Calculated properties

Crystal & Space group & Functional & Remark & ΔH_mix relative to Ba2CaTaO6 (C2/m) and Sr2CaTaO6 (C2/m) [meV atom⁻¹] \\
\hline
monoclinic TaCaSrBaO6 & No. 8 & SevenNet-0 (machine-learned potential) & doubtful: the cell and its end members may not have kept one structure & 6.920 \\